Calculated properties

According to HSE06 hybrid DFT, Li2YO6I [R-3] has an electron effective mass of 0.93 m_e.
At the vdW-DF level, BaMgO2 [Pnma] shows an electron effective mass of 0.55 m_e.